## orthorhombic LiNaC<sub>2</sub>N<sub>2</sub> in Pmc2<sub>1</sub>
DFT-LDA results
remark: doubtful: it includes the strain energy of another functional's geometry
E<sub>mix</sub> (ref. LiCN and NaCN, both Pnma): 4.877 meV per atom